Simulation summary

Task: estimate the LAK ΔSCF on r2SCAN geometries result for an O atom (neighbours Zn at 1.94 Å (which has 4 O), Zn at 2.05 Å (4 O), In at 2.11 Å (4 O), In at 2.41 Å (6 O)) in InGaZnO₄ in a low-density amorphous state at 5.24 g/cm³ (undefected host, quenched structure no. 4) (remark: not checked against measurements; a learned potential made the glass).
Answer: O 1s core-level binding energy shift relative to the O average in the defect-free film 0.11 eV

Task: estimate the PBEsol ΔSCF on HSE06 geometries result for an O atom (bonded to 2 Si at 1.59 to 1.62 Å with an angle of 133°; 4.9 Å from the defect's centre; 4.7 Å into the amorphous SiO2 from the interface) at an O vacancy (charge 0; 4.4 Å into the amorphous SiO2 from the interface) in a stack of amorphous InGaZnO₄ with an amorphous SiO₂ overlayer (model #2) (remark: atoms' shifts narrowly missed their lab check; one small model of the interface; includes this model's interface dipole).
Answer: O 1s BE shift (reference: mean peak position inside the amorphous InGaZnO₄, defect absent) 1.92 eV, initial-state component of the O 1s binding-energy shift, referenced to the average peak position inside the pristine a-InGaZnO₄ 0.12 eV and core-hole relaxation contribution to the O 1s chemical shift vs. the defect-free a-InGaZnO₄ interior average 1.80 eV

Task: estimate the r2SCAN ΔSCF on r2SCAN+rVV10 geometries result for an O atom (bonded to H and O, and to Mo of the surface; donating an H bond to O) of intact adsorbed H2O2 on Mo(110)-(2×1) with 0.5 ML of O in threefold hollow sites (surface concentration Γ = 0.89 nm⁻²) (remark: not checked against measurements; at best metastable, as a reacted form is lower).
Answer: O 1s BE shift from O bonded to H and O in H₂O₂ vapor, with the adsorbate-free surface's WF added -2.65 eV, initial-state part of the O 1s shift (relative to O bonded to H and O in gaseous H2O2, after adding the adsorbate-free surface's work function) 2.55 eV and final-state (screening) part of the O 1s shift (relative to O bonded to H and O in gaseous H2O2, after adding the adsorbate-free surface's work function) -5.20 eV

Q: What does r2SCAN ΔSCF on HSE06+D3(BJ) geometries give for an O atom (bonded to 2 Hf at 1.98 to 2.00 Å with an angle of 103°; 0.0 Å from the defect's centre; 1.6 Å into the amorphous HfO2 from the interface) at an O dangling bond (backed by two Hf) (charge -1; 1.6 Å into the amorphous HfO2 from the interface) in a stack of a-HfO₂ on monolayer WSe₂ (remark: atoms' shifts narrowly missed their lab check; one small model of the interface)?
A: The O 1s BE shift (reference: mean peak position inside the amorphous HfO₂, defect absent) is -1.30 eV.

Q: What does LAK ΔSCF on r2SCAN geometries give for an O atom (neighbours Ga at 1.81 Å (which has 4 O), Zn at 1.98 Å (5 O), In at 2.09 Å (5 O); 2.96 Å from the defect) at an O vacancy (charge +2; the missing O was bonded to 3 In and 1 Ga; nearest metals Ga at 2.1 Å, In at 2.3 Å, In at 2.4 Å, In at 2.8 Å and Zn at 2.9 Å) in amorphous In-Ga-Zn oxide (In:Ga:Zn = 3:2:1) (remark: not checked against measurements; a learned potential made the glass; includes a lasting rearrangement of the glass; without the cell's charged background, about 0.2 eV higher per unit of positive charge)?
A: The O 1s core-level binding energy shift relative to the O average in the defect-free film is -0.44 eV.

Q: What does HSE06 ΔSCF on r2SCAN+rVV10 geometries give for an O atom (bonded to H and C) of intact adsorbed acetic acid on clean, dimerized Si₀.₅Ge₀.₅(100) with p(2x2) dimer buckling (surface concentration Γ = 0.82 nm⁻²) (remark: not checked against measurements; one random arrangement of the alloy; less sure, as electrons probably drifted into a level that the hole pulls down)?
A: The O 1s CLS vs. gaseous AcOH (O site bonded to H and C) is -1.13 eV.

Task: estimate the HSE06 ΔSCF result for an O atom (bonded to 1 Si at 1.69 Å, 1 Zr at 2.17 Å and 1 Hf at 2.24 Å; 3.7 Å from the defect's centre; 1.2 Å into the orthorhombic Hf0.5Zr0.5O2 from the interface) at an O vacancy (charge +2; 2.1 Å into the amorphous SiO2 from the interface) in a stack of orthorhombic Hf0.5Zr0.5O2(100) on amorphous SiO2 (remark: atoms' shifts narrowly missed their lab check; one small model of the interface; the alloy is an ordered stand-in; includes a wider rearrangement of the stack).
Answer: ΔEB(O 1s) relative to the same atom in the defect-free system 0.93 eV

Q: What does PBEsol ΔSCF on HSE06 geometries give for an O atom (bonded to 1 H at 0.97 Å and 1 Ge at 1.73 Å with an angle of 110°; 4.0 Å into the amorphous GeO2 from the interface) in a stack of atomistic model 2 of GeO₂ on the (001) surface of germanium (remark: atoms' shifts narrowly missed their lab check; one small model of the interface)?
A: The O 1s binding energy shift relative to the average inside the amorphous GeO₂ is -0.12 eV, the O 1s BE shift due to initial-state effects, relative to the average BE inside the a-GeO₂ layer is -0.51 eV and the ΔBE(O 1s) from final-state screening (vs. a-GeO₂ interior average) is 0.39 eV.